First-principles data

monoclinic Y2TiNiO6 in P2_1/c; RPBE (remark: doubtful: it includes the strain energy of another functional's geometry); energy relative to the composition-weighted average of YTiO3 and YNiO3 in their Pnma forms -170.1 meV/atom
cubic Ta4Fe4BiSb3 in P-43m; DFT (PBEsol); energy relative to the composition-weighted average of TaFeSb and TaFeBi in their F-43m forms 3.776 meV/atom